Computed values

1. V3Co2Ir [C2/m]: DFT (PBEsol) longitudinal wave velocity of the polycrystalline aggregate 6.050 km/s, polycrystalline transverse sound velocity 2.979 km/s, Debye temperature (elastic) 434.4 K
2. Li4Mg3ZnAs4 [P-43m]: DFT (PBEsol) longitudinal wave velocity of the polycrystalline aggregate 5.473 km/s, polycrystalline transverse sound velocity 3.349 km/s, Debye temperature (elastic) 413.9 K
3. Y2Pt2Sn [Immm]: DFT (PBEsol) longitudinal wave velocity of the polycrystalline aggregate 4.007 km/s, polycrystalline transverse sound velocity 1.890 km/s, Debye temperature (elastic) 228.1 K
4. Sr3CaPt6Cu2 [R3m]: DFT (PBEsol) longitudinal wave velocity of the polycrystalline aggregate 3.987 km/s, polycrystalline transverse sound velocity 2.074 km/s, Debye temperature (elastic) 260.7 K
5. Gd3ScN [Pm-3m]: MACE-MPA-0 (machine-learned potential) longitudinal wave velocity of the polycrystalline aggregate 4.167 km/s, polycrystalline transverse sound velocity 2.450 km/s, Debye temperature (elastic) 280.2 K
6. InAlGaP3 [Cc, monoclinic]: PET-OMAD-S (machine-learned potential) longitudinal wave velocity of the polycrystalline aggregate 5.671 km/s, polycrystalline transverse sound velocity 3.096 km/s, Debye temperature (elastic) 367.7 K
7. HfPtSi [F-43m, cubic]: DFT (r2SCAN) longitudinal wave velocity of the polycrystalline aggregate 4.805 km/s, polycrystalline transverse sound velocity 2.495 km/s, Debye temperature (elastic) 314.0 K
8. NdNi4Ag [F-43m, cubic]: MACE-MPA-0 (machine-learned potential) longitudinal wave velocity of the polycrystalline aggregate 4.635 km/s, polycrystalline transverse sound velocity 2.419 km/s, Debye temperature (elastic) 327.7 K
9. K2TaRuO6 [Fm-3m]: DFT (PBEsol) (remark: doubtful) longitudinal wave velocity of the polycrystalline aggregate 7.531 km/s, polycrystalline transverse sound velocity 4.392 km/s, Debye temperature (elastic) 632.8 K
10. ordered Cu2ZnSiSe2.5S1.5 [P1, triclinic]: DFT (PBEsol) longitudinal wave velocity of the polycrystalline aggregate 4.964 km/s, polycrystalline transverse sound velocity 2.566 km/s, Debye temperature (elastic) 317.8 K
11. NbTa2Mo [Fm-3m, cubic]: PET-MAD-S 1.6 (machine-learned potential) longitudinal wave velocity of the polycrystalline aggregate 3.872 km/s, polycrystalline transverse sound velocity 1.702 km/s, Debye temperature (elastic) 220.5 K
12. BaAgI2Br [C2, monoclinic]: DFT (PBEsol) longitudinal wave velocity of the polycrystalline aggregate 2.428 km/s, polycrystalline transverse sound velocity 1.173 km/s, Debye temperature (elastic) 117.9 K
13. K4CdAsP [R3m, rhombohedral]: DFT (LDA) longitudinal wave velocity of the polycrystalline aggregate 3.478 km/s, polycrystalline transverse sound velocity 1.855 km/s, Debye temperature (elastic) 190.5 K
14. ordered Ba0.5Sr0.5Mg2As2 [C2/m, monoclinic]: DFT (PBEsol) longitudinal wave velocity of the polycrystalline aggregate 4.920 km/s, polycrystalline transverse sound velocity 2.979 km/s, Debye temperature (elastic) 332.8 K
15. MgYNiCu [F-43m]: MACE-MPA-0 (machine-learned potential) longitudinal wave velocity of the polycrystalline aggregate 3.993 km/s, polycrystalline transverse sound velocity 1.669 km/s, Debye temperature (elastic) 214.4 K
16. Ti6PdAu [Pm-3, cubic]: EAM (force field) longitudinal wave velocity of the polycrystalline aggregate 4.420 km/s, polycrystalline transverse sound velocity 1.600 km/s, Debye temperature (elastic) 206.5 K
17. ordered WGe0.5Si0.5 [Fm-3m, cubic]: MACE-MPA-0 (machine-learned potential) longitudinal wave velocity of the polycrystalline aggregate 4.840 km/s, polycrystalline transverse sound velocity 1.864 km/s, Debye temperature (elastic) 255.4 K
18. GaBN2 [Cm, monoclinic]: DFT (r2SCAN) longitudinal wave velocity of the polycrystalline aggregate 9.453 km/s, polycrystalline transverse sound velocity 5.482 km/s, Debye temperature (elastic) 887.4 K
19. Ti2NbAl9 [Fmmm]: HSEsol longitudinal wave velocity of the polycrystalline aggregate 8.373 km/s, polycrystalline transverse sound velocity 5.295 km/s, Debye temperature (elastic) 696.5 K
20. Ca4Zn4SiGe3 [Imm2]: DFT (PBEsol) longitudinal wave velocity of the polycrystalline aggregate 5.075 km/s, polycrystalline transverse sound velocity 3.138 km/s, Debye temperature (elastic) 374.6 K
21. Sr4Zn [Pm-3m, cubic]: PET-OMat-S (machine-learned potential) longitudinal wave velocity of the polycrystalline aggregate 2.793 km/s, polycrystalline transverse sound velocity 1.466 km/s, Debye temperature (elastic) 133.1 K
22. K3Cu2AgC6 [C2/m]: DFT (PBEsol) (remark: doubtful: it relaxed to a cell whose proportions differ from the given one's by over 8%) longitudinal wave velocity of the polycrystalline aggregate 4.694 km/s, polycrystalline transverse sound velocity 2.565 km/s, Debye temperature (elastic) 302.0 K
23. Y2Fe2BC [Imma, orthorhombic]: DFT (PBEsol) longitudinal wave velocity of the polycrystalline aggregate 5.338 km/s, polycrystalline transverse sound velocity 3.215 km/s, Debye temperature (elastic) 429.5 K
24. ordered In0.2Al0.8As0.2P0.2Sb0.6 [Cm, monoclinic]: DFT (PBEsol) longitudinal wave velocity of the polycrystalline aggregate 4.820 km/s, polycrystalline transverse sound velocity 2.673 km/s, Debye temperature (elastic) 296.6 K